| crystal | symmetry | case | theory | remark | formation energy E_f [eV] |
|---|---|---|---|---|---|
| CoAu2Cu3Sn6 | P3m1 | neutral Cu monovacancy (V_{Cu}) (next to 1 Au, 1 Cu and 6 Sn), pure-element reservoirs, 36-atom supercell | r2SCAN+SOC | doubtful: it includes the strain energy of another functional's geometry | 0.39 |
| Nb6Mo5Rh | C2/m | neutral Nb vacancy (next to 6 Mo and 2 Rh), 24-atom cell, from the pure elements | PET-OMAD-S (machine-learned potential) | - | 3.87 |
| CaGeN | P4/nmm | neutral Ge vacancy, 24-atom cell, from the pure elements | optB88-vdW | doubtful: it includes the strain energy of another functional's geometry | 1.38 |
| Ca2SnBiO6 | R3 | neutral Bi-on-Ca antisite (site 1 of 2), 30-atom cell, from the pure elements | r²SCAN | - | 3.81 |
| CsSc3Cu2Te6 | C2/m | neutral Sc-on-Te antisite (next to 3 Cu and 2 Sc), 36-atom cell, from the pure elements | LDA | doubtful: it includes the strain energy of another functional's geometry | 3.38 |
| YRh6Si4 | P-6m2 | neutral Rh monovacancy (V_{Rh}) (4-fold site), pure-element reservoirs, 33-atom supercell | PET-OMAD-S (machine-learned potential) | - | 2.06 |
| MoO3 | Pnna | neutral O monovacancy (V_{O}) (next to 1 Mo), supercell of 32 atoms, under molybdenum-rich conditions | TM | doubtful: it includes the strain energy of another functional's geometry | 1.27 |
| Y6RuIn2 | P-62m | neutral In-on-Y antisite (In_{Y}) (13-fold site), pure-element reservoirs, 54-atom supercell | HSE | doubtful: it includes the strain energy of another functional's geometry | -0.41 |
| Li2MgCoF6 | R3 | neutral F vacancy (site 1 of 2), 40-atom cell, from the pure elements | GGA-PBEsol | - | 5.11 |
| WFePd6 | P4/mmm | neutral Pd-on-Fe antisite (Pd_{Fe}), pure-element reservoirs, 32-atom supercell | GGA-PBEsol | - | -0.57 |
| Ti2Ni2Cu2InAl | P-4m2 | neutral Cu-on-Ti antisite (14-fold site), 32-atom cell, from the pure elements | HSE | doubtful: it includes the strain energy of another functional's geometry | 1.13 |
| KAuCl4 | P21/c | neutral Au monovacancy (V_{Au}) (site 2 of 2), pure-element reservoirs, 24-atom supercell | r2SCAN+D3(BJ) | doubtful: it includes the strain energy of another functional's geometry | 3.19 |
| BeZn3SeTe3 | Cm | neutral Se-on-Te antisite (next to 4 Zn), 32-atom cell, from the pure elements | SCAN+rVV10 | doubtful: it includes the strain energy of another functional's geometry | -0.59 |
| Ir6InAl | P4/mmm | neutral Ir-on-Al antisite, 32-atom cell, from the pure elements | GGA-PBEsol | - | 0.60 |
| LaPo | Fm-3m | neutral native Po interstitial (Po_{i}), supercell of 32 atoms, under polonium-rich conditions | rev-vdW-DF2 | doubtful: it includes the strain energy of another functional's geometry | 1.81 |
| MgY3Cu8 | Cm | neutral Cu monovacancy (V_{Cu}) (site 1 of 4), pure-element reservoirs, 36-atom supercell | GGA-PBEsol | - | 1.33 |
| Ti8C3N2 | C2/m | neutral C monovacancy (V_{C}) (site 1 of 2), pure-element reservoirs, 26-atom supercell | PET-MAD-S 1.6 (machine-learned potential) | - | 2.62 |
| Ta5MoN6 | P31m | neutral H interstitial (H_{i}), pure-element reservoirs, 36-atom supercell | SevenNet-l3i5 (machine-learned potential) | - | 1.14 |
| Fe12PtPd3 | Im-3m | neutral Pt-on-Pd antisite, 32-atom cell, from the pure elements | r²SCAN | - | -0.69 |
| SnSi6 | Cm | neutral Sn monovacancy (V_{Sn}) (site 1 of 2), supercell of 42 atoms, under tin-rich conditions | BLYP | doubtful: it includes the strain energy of another functional's geometry | 0.64 |
| ordered GaSe0.375S0.625 | P3m1 | neutral Se monovacancy (V_{Se}) (site 2 of 3), pure-element reservoirs, 48-atom supercell | PET-OMat-S+D3(BJ) (machine-learned potential) | - | 2.37 |
| MgY8S4 | C2/m | neutral Mg-on-Y antisite (site 1 of 2), 26-atom cell, from the pure elements | r²SCAN | - | 1.47 |
| Pb2CoTeO6 | C2/m | neutral Pb monovacancy (V_{Pb}), pure-element reservoirs, 30-atom supercell | GGA-PBEsol | - | 2.26 |
| ZrTa2Ir9 | P4/mmm | neutral Ta vacancy, 24-atom cell, from the pure elements | AM05 | doubtful: it includes the strain energy of another functional's geometry | 6.09 |